DFT results

According to LDA, Ti4IrNi3 (R-3m) (remark: doubtful: it includes the strain energy of another functional's geometry) has a ΔEf of -0.51 eV per atom.